Computed values

zincblende BP, vanadium on the B site by r2SCAN meta-GGA => distance from the V atom to its nearest neighbour, P (charge +1) 2.17 Å, displacement of the V atom from the lattice site (charge +1) 0.45 Å